Computed values

When an O vacancy with added S near the interface of amorphous Al2O3 on amorphous InGaZn4O7 (0.1 Å into the amorphous Al2O3 from interface 1) is calculated with HISS (remark: one site in one model; the defect moves or rebonds away from this site; includes a wider rearrangement of the stack; its depth differs with its charge; the same calculation in HSE06 missed its lab check), the (+2/0) charge transition level above the VBM of amorphous InGaZn$_{4}$O$_{7}$ is 1.98 eV.

We ran r²SCAN on an O vacancy with added N near the interface of amorphous HfO2 on amorphous InGaZn4O7 (0.9 Å into the amorphous InGaZn4O7 from interface 2) (remark: one site in one model; one charge is only metastable; the glass itself may hold the carrier; includes a wider rearrangement of the stack; the same calculation in HSE06 missed its lab check) and found that its (+4/+3) charge transition level above the VBM of amorphous InGaZn$_{4}$O$_{7}$ is 1.37 eV and its (+2/+1) charge transition level above the VBM of amorphous InGaZn$_{4}$O$_{7}$ is 1.41 eV.